DFT results

formula & symmetry & system & method & remark & result \\
\hline
TiHfCN & Cm & +0.75% uniaxial strain along [010] & r²SCAN & - & D(E) averaged from about 0.4 eV below to about 0.4 eV above E$_{F}$ 0.271 states/eV per atom \\
Au2CuIn3Sn6 & P3m1 & +0.8% biaxial strain in the (0001) plane & PBE+D3 & - & D(E) averaged from about 0.4 eV below to about 0.4 eV above E$_{F}$ 0.447 states/eV per atom \\
Al$_{3}$Ni$_{3}$Zr$_{2}$Y & Imm2 & biaxial ε$_{∥}$ = +1.2%, (001) plane & PBE & - & D(E) averaged from about 0.4 eV below to about 0.4 eV above E$_{F}$ 0.615 states/eV per atom; mean in-plane stress (negative in compression) 2.289 GPa \\
VZr$_{3}$Hf$_{2}$N$_{6}$ & C2 & - & PBEsol & - & D(E) averaged from about 0.4 eV below to about 0.4 eV above E$_{F}$ 0.384 states/eV per atom \\
HfMn3Fe3SiGe5 & P2 & +1.6% biaxial strain in the (100) plane & r²SCAN & - & D(E) averaged from about 0.4 eV below to about 0.4 eV above E$_{F}$ 0.485 states/eV per atom; spin polarisation of the electronic states near the Fermi level 5.82 %; maximum spin magnetic moment on a single atom 2.825 Bohr magnetons \\
Nb$_{5}$TaP$_{6}$ & R32 & under 3 GPa pressure & PBE & - & D(E) averaged from about 0.4 eV below to about 0.4 eV above E$_{F}$ 0.281 states/eV per atom \\
NiRu$_{5}$Ge$_{3}$Si$_{3}$ & Imm2 & +2.4% [010] uniaxial strain, lateral dimensions fixed & rSCAN & - & D(E) averaged from about 0.4 eV below to about 0.4 eV above E$_{F}$ 0.408 states/eV per atom \\
Sn & P4/nmm & +1% uniaxial strain along [001] & LDA & doubtful: it relaxed to a cell whose proportions differ from the given one's by over 8% & D(E) averaged from about 0.4 eV below to about 0.4 eV above E$_{F}$ 0.559 states/eV per atom; strain energy E$_{s}$ -5.754 meV/atom; stress along the uniaxial loading direction (positive for tension) 1.497 GPa \\
MoTiSe$_{4}$ & Imma & - & PBEsol & - & D(E) averaged from about 0.4 eV below to about 0.4 eV above E$_{F}$ 0.581 states/eV per atom \\
ordered Zr$_{0.5}$Ti$_{4.5}$Ge$_{3}$ & Amm2 & biaxial ε$_{∥}$ = +0.8%, (010) plane & PBE & - & D(E) averaged from about 0.4 eV below to about 0.4 eV above E$_{F}$ 0.772 states/eV per atom; strain energy E$_{s}$ 1.625 meV/atom; mean in-plane stress (negative in compression) 1.900 GPa \\
TaHfO$_{4}$ & P2$_{1}$/c & - & PBE & doubtful & D(E) averaged from about 0.4 eV below to about 0.4 eV above E$_{F}$ 0.454 states/eV per atom \\
Co$_{3}$Te$_{4}$ & Fd$\bar{3}$m & +3% biaxial strain in (001), no Poisson relaxation & PBE & - & D(E) averaged from about 0.4 eV below to about 0.4 eV above E$_{F}$ 0.756 states/eV per atom; spin polarisation of the electronic states near the Fermi level -21.99 %; maximum spin magnetic moment on a single atom 0.792 Bohr magnetons; mean in-plane stress (negative in compression) 4.748 GPa \\
Nb$_{4}$Ta$_{3}$N$_{7}$ & I4/mmm & biaxial ε$_{∥}$ = -1%, (001) plane & PBE & - & D(E) averaged from about 0.4 eV below to about 0.4 eV above E$_{F}$ 0.455 states/eV per atom; strain energy E$_{s}$ 4.613 meV/atom; mean in-plane stress (negative in compression) -6.855 GPa \\
SnPbSi4Ge6 & Pm & -4.5% biaxial strain in the (010) plane & RPBE+SOC & - & D(E) averaged from about 0.4 eV below to about 0.4 eV above E$_{F}$ 0.074 states/eV per atom \\
Al$_{5}$ZrC$_{6}$ & C2/m & applied [010]–[001] shear of +3% & LDA & - & D(E) averaged from about 0.4 eV below to about 0.4 eV above E$_{F}$ 0.521 states/eV per atom \\
InB$_{2}$Sb$_{3}$ & P$\bar{6}$m2 & - & r2SCAN+D3(BJ) & - & D(E) averaged from about 0.4 eV below to about 0.4 eV above E$_{F}$ 0.313 states/eV per atom \\
In$_{3}$Ag$_{2}$Au$_{3}$Pd$_{4}$ & P$\bar{3}$m1 & under 9 GPa pressure & vdW-DF-cx & - & D(E) averaged from about 0.4 eV below to about 0.4 eV above E$_{F}$ 0.318 states/eV per atom \\
NbZrSi$_{2}$O$_{8}$ & P1 & - & PBE & doubtful & D(E) averaged from about 0.4 eV below to about 0.4 eV above E$_{F}$ 0.338 states/eV per atom \\
TiCrCN & Cm & biaxial ε$_{∥}$ = +3.6%, (001) plane & SCAN & - & D(E) averaged from about 0.4 eV below to about 0.4 eV above E$_{F}$ 0.119 states/eV per atom; maximum spin magnetic moment on a single atom 2.399 Bohr magnetons \\
Ta$_{2}$AlC$_{3}$ & Cmcm & - & r2SCAN+rVV10 & - & D(E) averaged from about 0.4 eV below to about 0.4 eV above E$_{F}$ 0.177 states/eV per atom \\
Co$_{7}$Ti$_{4}$Ge$_{6}$ & Im$\bar{3}$m & - & LAK & - & D(E) averaged from about 0.4 eV below to about 0.4 eV above E$_{F}$ 0.519 states/eV per atom \\
Al$_{4}$Cu$_{3}$NiTi$_{4}$ & Pm & biaxial ε$_{∥}$ = +1.5%, (001) plane & LDA & - & D(E) averaged from about 0.4 eV below to about 0.4 eV above E$_{F}$ 1.085 states/eV per atom; spin polarisation of the electronic states near the Fermi level 1.32 %; maximum spin magnetic moment on a single atom 0.453 Bohr magnetons \\
ordered Si$_{3.5}$Ge$_{0.5}$C$_{3}$ & Cm & - & PBEsol & - & D(E) averaged from about 0.4 eV below to about 0.4 eV above E$_{F}$ 0.162 states/eV per atom \\
Sb$_{4}$NCl & P3m1 & - & LDA & - & D(E) averaged from about 0.4 eV below to about 0.4 eV above E$_{F}$ 0.357 states/eV per atom \\